DFT results

We ran HSE06 on LiAg3 (Pm-3m) (remark: without LO-TO splitting) and found that its maximum zone-center phonon frequency (no LO-TO splitting) is 286 cm-1.